Calculated properties

Task: estimate the r2SCAN shifted to the HSE06 gap result for SnInRh3S2 [R-3m, rhombohedral].
Answer: refractive index at 589 nm (across c) 2.69 and refractive index at 589 nm (along c) 3.22

Q: What does r2SCAN shifted to the HSE06 gap give for CuBaF4 [I4/mcm, tetragonal]?
A: The refractive index at 589 nm (across c) is 1.49 and the refractive index at 589 nm (along c) is 1.50.

Task: estimate the r2SCAN+rVV10 shifted to the HSE06 gap result for InTl2Br3 [R-3c, rhombohedral].
Answer: refractive index at 589 nm (across c) 2.42 and refractive index at 589 nm (along c) 2.62

Q: What does r2SCAN shifted to the HSE06 gap give for Zn2MgAs2 [P-3m1, trigonal]?
A: The refractive index at 589 nm (across c) is 4.18 and the refractive index at 589 nm (along c) is 4.21.

Q: What does r2SCAN+rVV10 shifted to the HSE06 gap give for HgKCsCl4 [P21/m, monoclinic]?
A: The refractive index at 589 nm (along b) is 1.72, the refractive index at 589 nm (at 3° from a) is 1.74 and the refractive index at 589 nm (nearly perpendicular to the ab plane) is 1.75.

Task: estimate the r2SCAN+rVV10 shifted to the HSE06 gap result for C15H22O3 [P1].
Answer: refractive index at 589 nm (at 53° from a) 1.55, refractive index at 589 nm (at 36° from b) 1.76 and refractive index at 589 nm (at 33° from c) 1.77

Task: estimate the r2SCAN+rVV10 shifted to the HSE06 gap result for Nb2K3AsSe11 [Cc, monoclinic].
Answer: refractive index at 589 nm (along b) 3.15, refractive index at 589 nm (at 50° from a) 3.35 and refractive index at 589 nm (at 39° from c) 3.67

Q: What does r2SCAN shifted to the HSE06 gap give for NbLi3O4 [P2/c, monoclinic]?
A: The refractive index at 589 nm (along a) is 2.00, the refractive index at 589 nm (along b) is 2.00 and the refractive index at 589 nm (perpendicular to the ab plane) is 2.06.

Task: estimate the r2SCAN+rVV10 shifted to the HSE06 gap result for C10H14CuN2O6Se [P-1].
Answer: refractive index at 589 nm (at 31° from a) 1.57, refractive index at 589 nm (at 11° from c) 1.89 and refractive index at 589 nm (at 47° from b) 2.00

Task: estimate the r2SCAN shifted to the HSE06 gap result for Pt2Ba5O9 [P321, trigonal].
Answer: refractive index at 589 nm (across c) 2.15 and refractive index at 589 nm (along c) 2.26

Q: What does r2SCAN shifted to the HSE06 gap + spin-orbit coupling give for PbH2F14As2 [P-1, triclinic]?
A: The refractive index at 589 nm (at 9° from c) is 1.46, the refractive index at 589 nm (at 26° from a) is 1.47 and the refractive index at 589 nm (at 43° from b) is 1.49.

Q: What does r2SCAN shifted to the HSE06 gap give for Y2TbLi3Se6 [C2/m, monoclinic]?
A: The refractive index at 589 nm (perpendicular to the ab plane) is 2.53, the refractive index at 589 nm (along a) is 2.67 and the refractive index at 589 nm (along b) is 2.67.